Q: What does r2SCAN+rVV10 give for the 8-formula-unit SrTiO3 perovskite supercell with 1 Hf substituted for Ti (stress-free, space group R3, pseudocubic axes a ≤ b ≤ c) (remark: this method missed its lab check; the cell is polar, so this may be a frozen ferroelectric's response; omits the quantum motion that keeps real SrTiO3 non-polar)?
A: The soft-mode frequency along a is 57 cm-1, the soft-mode frequency along b is 57 cm-1, the soft-mode frequency along c is 57 cm-1, the soft-mode share of the ionic permittivity along a is 0.11, the soft-mode share of the ionic permittivity along b is 0.11 and the soft-mode share of the ionic permittivity along c is 0.11.